Simulation summary

[r2SCAN] Ir1 O4 Ti1 in I-4m2: density = 7.12 g/cm³, energy above competing phases = 230 meV/atom, cohesive energy = 5.77 eV/atom, states at Fermi level = 0.12 per eV per atom
[r2SCAN] Co3 N4 Ti2 Y1 in P1: density = 6.23 g/cm³, energy above competing phases = 147 meV/atom, cohesive energy = 5.74 eV/atom, states at Fermi level = 0.37 per eV per atom
[r2SCAN] Cu1 Ir1 Mn2 Sb2 in I-42d: bulk modulus = 109 GPa
[r2SCAN] columbite TiO2(221): surface energy = 1.18 J/m²; vs experiment: TiO2 (rutile, P42/mnm): mean surface energy = 2.2 J/m² (anhydrous surface)